According to r2SCAN+rVV10, one He atom on free-standing monolayer 1H-MoS2 with two S vacancies, one in each face and as close as they can be (TS geometry for crossing the membrane) (remark: bonds of the sheet break open) has a theoretical gap between the filled and empty levels at Γ (in a periodic sheet of 79 atoms) of 0.76 eV.

At the a collision-limit estimate on CCSD(T)//PBE0-D3(BJ) level, the gas-phase reaction Ru(chd)(CO)3 → Ru(CO)3 + chd (chd: 1,3-cyclohexadiene) (remark: not checked against measurements) shows a log10 of an upper bound on the high-pressure rate constant in s⁻¹ (200 °C) of -10.6, a log10 of an upper bound on the high-pressure rate constant in s⁻¹ (300 °C) of -5.1 and a log10 of an upper bound on the high-pressure rate constant in s⁻¹ (400 °C) of -1.3.

According to r2SCAN+rVV10//PBE0-D3(BJ), the gas-phase reaction Pt(CH3)2(cod) → Pt(cyclo[CH2CH2CHCHCH2CHCHCH])(CH3) + CH4 (cod: 1,5-cyclooctadiene) (remark: the same calculation in ωB97M-V missed its lab check on main-group barriers; a bond opens before this saddle, over an unknown barrier) has an activation enthalpy at 298 K (one step) of 225.6 kJ/mol.

At the LAK on r2SCAN geometries level, β-phase Ga₂O₃ (C2/m) at a doping level of 1.6×10²¹ cm⁻³ (Nb substituting for 4.17% of the Ga atoms) (periodically repeated neutral dopants, site with 6 O neighbors and point symmetry m, r2SCAN lattice constants of the pristine host, no SOC) (remark: not checked against measurements; dopant states pin the Fermi level, so the carrier count is an estimate) shows a mean energy of the second-lowest majority-spin Nb d level in the conduction band (above the valence band edge) of 4.85 eV, a bottom of the second-lowest majority-spin Nb d level in the conduction band (above the valence band edge) of 4.71 eV, a top of the second-lowest majority-spin Nb d level in the conduction band (above the valence band edge) of 4.87 eV, a filling of the second-lowest majority-spin Nb d level in the conduction band of 0.0 % and a share on Nb of the second-lowest majority-spin Nb d level in the conduction band of 77 %.

According to rev-vdW-DF2//r2SCAN+rVV10, the etch step HCl(g) → Cl (on 2 Zn) + H (on 1 O) (HCl splitting its H-Cl bond, starting over Ga and O) on bare amorphous InGaZnO4 (1.16 nm² cell) (remark: not checked against measurements; one patch of a glass that a learned potential made) has an adsorption energy before reaction (negative if bound) of -0.40 eV and a reaction energy (from the separated reactants to the product) of -2.28 eV.

According to r2SCAN+rVV10, the reaction N-H* + Hf(NMe2)4 → N-Hf(NMe2)3* + HNMe2 (Hf(NMe2)4 = tetrakis(dimethylamido)hafnium) on a-Si₂N₂O (NH₂: 1.7 nm⁻², OH: 3.4 nm⁻², NH: 3.4 nm⁻²) (in-plane cell area 1.18 nm²) (remark: this method missed its lab check on barriers; its edge-sharing tetrahedra may be unusually reactive; one patch of a glass that a learned potential made; the saddle may be that of another motion; the slab has a lower form) has a transition-state energy (relative to the separated reactants) of -1.14 eV.

At the HISS level, interstitial H near the interface of pseudomorphic Si on Si0.75Ge0.25(001) (d = 8.2 Å from interface 1 into Si₀.₇₅Ge₀.₂₅, q = +1: 2 Si neighbours, q = -1: 1 Si neighbours) (remark: one site in one model; a metastable level in HSE06; the same calculation in HSE06 missed its lab check) shows a transition level above valence band of Si0.75Ge0.25 (+1/0) of 0.99 eV and a transition level above valence band of Si0.75Ge0.25 (0/-1) of 0.55 eV.

At the ωB97M-V/C-PCM//B3LYP-D4 level, the aqueous cleavage of the Hf-N bond of Hf(NH2)3-NHHf(NH2)3 (a cluster model of a nitrogen-rich nitride of Hf) by OH⁻ (reactants plus 3 explicit H2O, etchant conc. 1 M, hydrolysis route) (remark: this method missed its lab check; the metal has fewer neighbors than in many solids, so may react far more easily than its film; the metal may hold too few waters; ωB97M-V's barriers on metals are below measured ones; forms with a further bridge, which can be much lower, were left out) shows a Gibbs energy barrier at 25 °C (largest rise from the reactants or any minimum reached first) of 53.7 kJ/mol and a log10 of the Eyring rate per bond in s⁻¹ (25 °C, 1 mol/L of etchant) of 3.4.

According to ωB97M-V/SMD//B3LYP-D4, the third transition state in the aqueous cleavage of the Si-Ge bond of SiH2F-GeH3 (a cluster model of SiGe) by HF (3 further explicit waters, etchant at 1 mol/L, associative path; at this point: 2 H transfers) has a Si-Ge Wiberg bond order (bond to the leaving group) of 0.08, an intrinsic atomic orbital charge on the central Si of 1.48 e and an intrinsic atomic orbital charge on the leaving Ge of -0.36 e.

According to hybrid DFT (HSE06), N on O's site next to N on O's site in monoclinic HfO2 [P21/c] (charge -1, spin 1/2, on the O site with 4 Hf at a mean 2.20 Å and the O site with 4 Hf at a mean 2.20 Å, about Ci symmetry, nucleus: Hf with 5 O at 2.05 to 2.26 Å and 2 N at 2.11 to 2.25 Å, 2.11 Å from the atom with the most spin, mean of 2 alike) (remark: this charge is never the stable one; the isotropic part lacks core polarization) has an isotropic ¹⁷⁷Hf hyperfine coupling a of -24.6 MHz and an axial ¹⁷⁷Hf hyperfine coupling b (A∥ = a + 2b) of 2.71 MHz.

According to hybrid DFT (HSE06), In-site Cu (Cu_In) in cubic In₂O₃ (charge 0, spin 1, on the In site with 6 O at a mean 2.18 Å, about S6 symmetry, nucleus: Cu with 6 O at 2.05 to 2.06 Å, part of the defect and with the most spin) has a net spin on the atom (in its Voronoi cell) of 1.028 electrons, a net s spin on the atom (in its PAW sphere) of -0.008 electrons, a net p spin on the atom (in its PAW sphere) of -0.012 electrons and a net d spin on the atom (in its PAW sphere) of 1.065 electrons.

At the r2SCAN molecular dynamics level, a recoiling As atom in GaAs [F-43m] (bonded to 4 Ga, 144-atom cell at 0 K, kicked about 3° off [111], 68° from pointing at a bonded neighbour, on a line that passes 2.1 Å from the Ga atom 4.2 Å ahead) shows a greatest kinetic energy of any other atom (after a recoil of 6.91 eV) of 0.9 eV, a greatest kinetic energy of any other atom (after a recoil of 8.29 eV) of 0.7 eV, a greatest kinetic energy of any other atom (after a recoil of 9.95 eV) of 0.9 eV, a greatest kinetic energy of any other atom (after a recoil of 10.9 eV) of 2.2 eV and a greatest kinetic energy of any other atom (after a recoil of 11.9 eV) of 0.4 eV.

At the harmonic transition-state theory on r2SCAN+rVV10//rev-vdW-DF2 level, SiF(CH₃)₂* → Si(CH₃)₂* + F* on Mo(110) (remark: the same calculation in rev-vdW-DF2 missed its lab check on barriers) shows a log10 of the forward rate constant in s⁻¹ (200 °C) of 7.6, a log10 of the forward rate constant in s⁻¹ (300 °C) of 8.6, a log10 of the forward rate constant in s⁻¹ (400 °C) of 9.3 and a log10 of the backward rate constant in s⁻¹ (300 °C, per site at unit coverages) of 8.1.

At the DFT (LDA) level, polar orthorhombic (Pca21) HfO2 with Sc on 3.12% of the cation sites and H on 1.56% of the anion sites (stress-free, one quasi-random Hf31ScO63H cell, single domain, axis 1 the long one and 3 along the polarization as counted from fluorite) (remark: not checked against measurements) shows an elastic constant C11 of 426 GPa, an elastic constant C22 of 412 GPa, an elastic constant C33 of 401 GPa, an elastic constant C23 of 139 GPa, an elastic constant C13 of 134 GPa and an elastic constant C12 of 170 GPa.

According to HSE06//r2SCAN+rVV10, the reaction HF(g) → HF(surface, split or whole) on HF-treated Al₂O₃(0001) (alpha phase, bare before treatment, 0.7 molecules adsorbed per nm²) (1.37 nm² slab cell) (remark: not checked against measurements) has a mean reaction energy (from zero up to this coverage) of -2.26 eV.

At the rev-vdW-DF2 level, CCHCH₂CCCH₂CH₂CHO adsorbed on the Ru(0001) surface shows a shortest bond from adsorbate C to surface Ru of 1.95 Å, a shortest bond from adsorbate O to surface Ru of 2.14 Å, a longest C-C bond length within the adsorbate of 1.53 Å and a C-O bond length within the adsorbate of 1.41 Å.

At the r2SCAN on r2SCAN+rVV10 geometries level, a surface Si atom (bonded to 3 Si, and to C of the adsorbate; 0.4 Å below the adsorbate-free surface's top heavy atom) beside intact adsorbed HCOOH on bare Si(100), with buckled dimers (p(2×2)) (coverage 0.85 per nm²) (remark: at best metastable, as a reacted form is lower) shows a Bader charge of Si (ground state) of 0.48 e and a Bader charge of Si (with the core hole, counting its charge) of -0.91 e.

At the DFT (PBEsol) level, rutile-structured TiO₂ with Al-for-Ti and F-for-O substitutions (1 and 1, respectively, per 8-f.u. supercell) (most stable configuration found, (101)-oriented film coherently strained on RuO₂, P1 symmetry, axes of the ideal rutile cell, monodomain, 0 K, fixed strain) (remark: the same calculation in r2SCAN+rVV10 missed its lab check; for one orientation of the dopants; r2SCAN+rVV10 missed a lab check of how strain shifts anatase's soft mode; undoped rutile TiO2 comes out much too soft) shows a polarization induced by 1 MV/cm (normal to the film, in the softer sense) of 10.06 μC/cm² and an energy density stored at 1 MV/cm (normal to the film, in the softer sense) of 4.84 J/cm³.

According to r2SCAN+rVV10, Be-doped tetragonal (P42/nmc) Hf₀.₅Zr₀.₅O₂ with Be on 3.12% of cation sites and compensating vacancies on 1.56% of O sites (on a (111) polar-phase template at +2% epitaxial strain, in its own energetically favored orientation, one Zr₁₆Hf₁₅BeO₆₃ quasirandom configuration) (remark: the tetragonal cell is distorted, and is tetragonal only on average) has an effective coordination number of Be of 3.9, a mean bond length of Be of 1.656 Å, an effective coordination number of Hf of 6.5, a mean bond length of Hf of 2.128 Å, an effective coordination number of Zr of 6.6 and a mean bond length of Zr of 2.152 Å.

According to hybrid DFT (HSE06), substitutional silicon (Si_Hf) near the interface in an amorphous HfO₂-on-InGaZnO₄ stack, both layers amorphous (2.5 Å into the amorphous HfO2 from interface 2, at a site bonded to 6 O, Fermi level at the VBM of amorphous InGaZnO4, against Si and hcp Hf) (remark: one site in one model; includes a wider rearrangement of the stack; a hybrid's energy for a metal is a doubtful reference; not checked against measurements) has a formation energy (charge +2) of -0.65 eV, a formation energy (charge +1) of 1.36 eV and a formation energy (charge 0) of 2.25 eV.

According to ωB97M-V//ωB97X-D3(BJ), the gas-phase dissociative ionization e⁻ + InCl(OMe) → In(OMe) + Cl⁺ + 2 e⁻ (remark: not checked against measurements) has a thermochemical threshold energy at 0 K of 15.00 eV.

According to PBEsol on HSE06 geometries, N-site O (O_N) in cubic BN [#216] (charge 0, spin 1/2, about Td symmetry, nucleus: N with 4 B at 1.56 to 1.57 Å, 4.6 Å from the atom with the most spin, mean of 8 alike) (remark: this charge is never the stable one; may not be the lowest state of this charge; not fully relaxed; the cell is far too small for this state) has an isotropic ¹⁴N hyperfine coupling a of 9.09 MHz, an axial ¹⁴N hyperfine coupling b (A∥ = a + 2b) of 0.00 MHz, a quadrupole coupling eQVzz/h of ¹⁴N of 0.02 MHz and a net spin on the atom (in its Voronoi cell) of 0.003 electrons.

At the ωB97M-V/C-PCM//B3LYP-D4 level, the aqueous cleavage of the Si-O bond of Si(OH)-O at a corner of the prism Si6O9, on the edge between its two triangles, whose other corners bear H (a cluster model of SiO2) by HF (3 additional explicit water molecules, 1 M etchant, associative mechanism) (remark: this method missed its lab check) shows a Gibbs energy barrier at 25 °C (largest rise from the reactants or any minimum reached first) of 63.9 kJ/mol and a log10 of the Eyring rate per bond in s⁻¹ (25 °C, 1 mol/L of etchant) of 1.6.

At the r2SCAN+rVV10 level, the reaction SiMe2(nOct)(NMe2) → C12H28NSi* + H* (by C-H scission; SiMe2(nOct)(NMe2) = (dimethylamino)dimethyl(octyl)silane) on pristine W(110) (in-plane cell area 1.48 nm²) (remark: not checked against measurements) shows a reaction energy (from the separated reactants to the adsorbed products, with the surface annealed) of -3.09 eV.

According to optB88-vdW//r2SCAN+rVV10, the reaction O-H* + SiMe2(nBu)(NMe2) → O-SiMe2(nBu)* + HNMe2 (SiMe2(nBu)(NMe2) = butyl(dimethylamino)dimethylsilane) on SiOCH model surface of methylated a-SiO₂ (2.8 Si-CH₃/nm², 1.4 OH/nm²) (in-plane cell area 1.45 nm²) (remark: r2SCAN+rVV10 missed its lab check on barriers; one patch of a glass that a learned potential made; the slab may have a lower form) has an activation barrier (from the adsorbed state) of 0.52 eV and a transition-state energy (relative to the separated reactants) of -0.80 eV.

According to rev-vdW-DF2//r2SCAN+rVV10, the reaction O-H* + Ru(EtCp)2 → O-Ru(EtCp)* + EtCpH (Ru(EtCp)2 = bis(ethylcyclopentadienyl)ruthenium) at a full inhibitor layer of acetylacetone (enol) (bound by Hacac + OH* → C5H7O2* + H2O; 3.1 per nm²), less one molecule per cell, on amorphous Ta2O5 with 4.7 OH per nm² (1.27 nm² cell) (remark: not checked against measurements; one patch of a glass that a learned potential made; the slab has a lower form) has a reaction energy (from the separated reactants to the adsorbed products) of 0.32 eV and a reaction energy (from the separated reactants to the separated products) of 1.63 eV.

According to ωB97M-V/SMD//B3LYP-D4, NH₃-facilitated water attack on cluster-modeled SiO₂ (SiF₃-OSiH₃) with Si-O bond rupture in an aqueous medium (3 additional explicit water molecules, 1 M etchant, associative mechanism) (remark: this method missed its lab check; the change with temperature is unreliable) has a Gibbs energy barrier at 80 °C (largest rise from the reactants or any minimum reached first) of 62.3 kJ/mol and a log10 of the Eyring rate per bond in s⁻¹ (80 °C, 1 mol/L of etchant) of 3.7.

According to PBE0-D3(BJ)//ωB97X-D3(BJ), the ionizing collision of an electron with a free ZrO molecule yielding Zr + O⁺ + 2e (remark: not checked against measurements; a ground state's spin is unsure; an atom's spin-orbit lowering may be too small) has a thermochemical threshold energy at 0 K of 21.58 eV.

According to r2SCAN+rVV10, the reaction In* + F* + Ga(NMe2)3(g) → In(NMe2)* + GaF(NMe2)2(g) at a top In atom (originally bonded to 6 F) on (01-12)-oriented InF₃ surface (1.17 nm² slab cell) (remark: not checked against measurements) has a reaction energy of the ligand's uptake of -0.45 eV.

According to RPBE, interstitial O at the asymmetric 52.2° grain boundary (3 -4 0)/(2 -11 10) (Σ75) in fcc Rh (site ranked 20 of 164 from the most stable by a learned potential, 0.92 solute atoms per nm²) (remark: not checked against measurements; the solute changed the boundary's structure) has a segregation energy from its most stable site in bulk Rh (negative if bound) of -1.25 eV.

According to detailed balance with unit sticking on optB88-vdW//rev-vdW-DF2, Co(CO)₃(NO) adspecies on the Si termination of CoSi₂(111) (remark: the same calculation in rev-vdW-DF2 missed its lab check on binding energies) has a log10 of the desorption rate constant in s⁻¹ (200 °C) of 11.9, a log10 of the desorption rate constant in s⁻¹ (300 °C) of 12.6 and a log10 of the desorption rate constant in s⁻¹ (400 °C) of 13.1.

At the scalar-relativistic MP2 level, the phosphorus–cobalt neutral-atom pair in isolation (lowest electronic state found, classical scattering, repulsive part of the potential, vs. center-of-mass energy) (remark: not checked against measurements; less sure, as one determinant describes the pair poorly; far from CCSD(T), as second order isn't enough) shows a momentum-transfer cross section (at 100 eV) of 2.80 Å², a momentum-transfer cross section (at 300 eV) of 1.75 Å², a momentum-transfer cross section (at 1000 eV) of 0.884 Å² and a momentum-transfer cross section (at 3000 eV) of 0.410 Å².